First-principles data

Calculations on In-site Pb in yttrium indium tin carbide Y4InSnC2 (P-6m2) (1 out of 4) with GGA-PBEsol yield an average DOS within approximately ±0.4 eV of the Fermi level of 0.528 states/eV per atom.
Calculations on Mg-site In in magnesium lanthanum nickel arsenide MgLaNi2As2 (C2/m) (1 out of 4) with GGA-PBEsol yield an average DOS within approximately ±0.4 eV of the Fermi level of 0.460 states/eV per atom.
Calculations on Co2AuSn intermetallic (Pmmm) (+1% (100) epitaxial strain, {110} in tetragonal indexing) with HSE06 (remark: doubtful: it relaxed to a cell whose proportions differ from the given one's by over 8%) yield an average DOS within approximately ±0.4 eV of the Fermi level of 0.259 states/eV per atom, an electron spin polarization in an energy window around EF of -10.39 % and a maximum atom-resolved spin moment of 2.030 Bohr magnetons.
With LDA, we obtain for Sr2Ir2InSi (P4mm) an average DOS within approximately ±0.4 eV of the Fermi level of 0.482 states/eV per atom.